Calculated properties

## HfCp2Cl2 adsorbed on bare RuO2(110), adsorbed without dissociation, 0.85/nm²
r2SCAN+rVV10 results
remark: partly dissociated, with a bond stretched by over 18%; the slab's magnetism is unchecked; the slab's magnetism is probably much exaggerated; at best metastable, as a reacted form is lower in r2SCAN+rVV10
shortest bond from adsorbate C to surface Ru: 2.13 Å
shortest bond from adsorbate Hf to surface O: 1.95 Å
shortest bond from adsorbate H to surface Ru: 1.90 Å
shortest bond from adsorbate C to surface O: 1.42 Å
largest change in d(Hf–C) from the free to the adsorbed molecule: 1.967 Å